Calculated properties

LAK on r2SCAN geometries gives InP (F-43m) with N on 6.25% of the P sites (1.2×10²¹ cm⁻³) (periodic array of neutral dopants, at the undoped r2SCAN+rVV10 lattice, no spin-orbit coupling) (remark: not checked against measurements) a root-mean-square matrix element for electron scattering by dopants, multiplied by the cell volume, at wavevector transfer 1.07 Å⁻¹ and 0.81 eV from the band edge of 140 eV Å³. TASK on r2SCAN geometries predicts that AlN:S (P63mc, [S] = 1.3×10²¹ cm⁻³, 2.78% of N sites) (neutral dopant superlattice, lattice fixed at the undoped r2SCAN value, Cs site, without SOC) (remark: not checked against measurements) has a root-mean-square matrix element for electron scattering by dopants, multiplied by the cell volume, at wavevector transfer 0.63 Å⁻¹ and 0.80 eV from the band edge of 38 eV Å³. TASK on r2SCAN geometries gives Zn2SnO4 (P4122) with Ce on 6.25% of the Zn sites (1.5×10²¹ cm⁻³) (periodic array of neutral dopants, site beside 4 O, at the undoped r2SCAN lattice, site symmetry 2, no spin-orbit coupling) (remark: not checked against measurements) a root-mean-square matrix element for electron scattering by dopants, multiplied by the cell volume, at wavevector transfer 0.81 Å⁻¹ and 1.69 eV from the band edge of 11 eV Å³. DFT-r2SCAN gives heavily vanadium-doped 3C-SiC (F-43m, doping concentration 1.5×10²¹ cm⁻³, 3.12% Si-site substitution) (ordered neutral dopants, r2SCAN lattice parameters of the pristine host, site symmetry -42m, spin-orbit coupling neglected) (remark: not checked against measurements; another form is close in energy, and other methods may prefer it) a root-mean-square matrix element for electron scattering by dopants, multiplied by the cell volume, at wavevector transfer 1.44 Å⁻¹ and 0.00 eV from the band edge of 4 eV Å³. DFT-r2SCAN predicts that As-doped β-Ga2O3 (C2/m, 1.67% of Ga sites substituted, 6.3×10²⁰ cm⁻³) (neutral dopant in a periodic supercell, site coordinated by 6 O, undoped r2SCAN lattice parameters, Cs site symmetry, without SOC) (remark: not checked against measurements; another form is close in energy, and other methods may prefer it) has a root-mean-square matrix element for electron scattering by dopants, multiplied by the cell volume, at wavevector transfer 0.56 Å⁻¹ and 0.92 eV from the band edge of 120 eV Å³. HSE06 on r2SCAN geometries predicts that B-doped InP (F-43m, 6.25% of In sites substituted, 1.2×10²¹ cm⁻³) (periodically arranged neutral impurities, cell dimensions from r2SCAN+rVV10 for the undoped crystal, no spin-orbit interaction) (remark: not checked against measurements) has a root-mean-square matrix element for electron scattering by dopants, multiplied by the cell volume, at wavevector transfer 1.07 Å⁻¹ and 0.81 eV from the band edge of 58 eV Å³. LAK on r2SCAN geometries gives InAlP2 (P-4m2) with Te on 6.25% of the P sites (1.4×10²¹ cm⁻³) (ordered alloy, periodic array of neutral dopants, at the undoped r2SCAN lattice, no spin-orbit coupling) (remark: not checked against measurements) a root-mean-square matrix element for electron scattering by dopants, multiplied by the cell volume, at wavevector transfer 1.11 Å⁻¹ and 0.14 eV from the band edge of 90 eV Å³. LAK on r2SCAN geometries gives InGaZnO4 (R3m) with [La_In] = 7.7×10²⁰ cm⁻³ (6.25% of all In sites) (crystalline, separate Ga and Zn layers, periodic dopants (q = 0), undoped r2SCAN cell, w/o SOC) (remark: not checked against measurements) a root-mean-square matrix element for electron scattering by dopants, multiplied by the cell volume, at wavevector transfer 0.60 Å⁻¹ and 1.09 eV from the band edge of 29 eV Å³. HSE06 on r2SCAN geometries predicts that MgZnO2 (Pmc21) with Zr on 6.25% of the Mg sites (1.3×10²¹ cm⁻³) (ordered alloy, periodic array of neutral dopants, at the undoped r2SCAN lattice, no spin-orbit coupling) (remark: not checked against measurements) has a root-mean-square matrix element for electron scattering by dopants, multiplied by the cell volume, at wavevector transfer 0.74 Å⁻¹ and 1.26 eV from the band edge of 70 eV Å³. HSE06 on r2SCAN+rVV10 geometries predicts that Te-doped 2H-MoSe2 (P63/mmc) with 2.08% of Se sites substituted (6.7×10²⁰ cm⁻³) (non-SOC calculation, bulk layered phase, ordered array of charge-neutral dopants, undoped lattice constants from r2SCAN+rVV10) (remark: not checked against measurements) has a root-mean-square matrix element for electron scattering by dopants, multiplied by the cell volume, at wavevector transfer 0.63 Å⁻¹ and 0.01 eV from the band edge of 6 eV Å³. DFT-r2SCAN gives In2O3 in the Ia-3 structure with 3.12% substitution of In by P (9.5×10²⁰ cm⁻³) (dopants: neutral and periodic, site neighbors: 6 O, lattice: undoped r2SCAN, site symmetry: 2, SOC: off) (remark: not checked against measurements) a root-mean-square matrix element for electron scattering by dopants, multiplied by the cell volume, at wavevector transfer 0.62 Å⁻¹ and 1.21 eV from the band edge of 5 eV Å³. HSE06 on r2SCAN geometries gives Se-doped BP (F-43m, 3.12% of P sites substituted, 1.3×10²¹ cm⁻³) (neutral dopants arranged periodically, fixed undoped r2SCAN cell, without spin-orbit interaction) (remark: not checked against measurements) a root-mean-square matrix element for electron scattering by dopants, multiplied by the cell volume, at wavevector transfer 0.69 Å⁻¹ and 0.04 eV from the band edge of 9 eV Å³. DFT-r2SCAN predicts that SnO2 (P42/mnm) with S on 1.04% of the O sites (5.7×10²⁰ cm⁻³) (periodic array of neutral dopants, at the undoped r2SCAN lattice, site symmetry m, no spin-orbit coupling) (remark: not checked against measurements; another form is close in energy, and other methods may prefer it) has a root-mean-square matrix element for electron scattering by dopants, multiplied by the cell volume, at wavevector transfer 0.57 Å⁻¹ and 1.07 eV from the band edge of 28 eV Å³. TASK on r2SCAN geometries gives 2H-CdS (P6₃mc) with Cl substituting for 2.78% of the S, 5.5×10²⁰ cm⁻³ (periodically arranged neutral impurities, cell dimensions from r2SCAN+rVV10 for the undoped crystal, no spin-orbit interaction) (remark: not checked against measurements) a root-mean-square matrix element for electron scattering by dopants, multiplied by the cell volume, at wavevector transfer 0.47 Å⁻¹ and 0.85 eV from the band edge of 74 eV Å³. LAK on r2SCAN geometries predicts that cubic SrTiO3 (Pm-3m) with Ge at 12.5% of the Ti positions and a dopant density of 2.1 × 10²¹ /cm³ (neutral dopants arranged periodically, fixed undoped r2SCAN cell, without spin-orbit interaction) (remark: not checked against measurements) has a root-mean-square matrix element for electron scattering by dopants, multiplied by the cell volume, at wavevector transfer 0.80 Å⁻¹ and 0.09 eV from the band edge of 81 eV Å³. HSE06 on r2SCAN geometries gives Fd-3m diamond containing 2.8×10²¹ cm⁻³ of substitutional Bi (1.56% of all C sites) (neutral dopants arranged periodically, fixed undoped r2SCAN cell, without spin-orbit interaction) (remark: not checked against measurements) a root-mean-square matrix element for electron scattering by dopants, multiplied by the cell volume, at wavevector transfer 0.88 Å⁻¹ and 0.00 eV from the band edge of 24 eV Å³.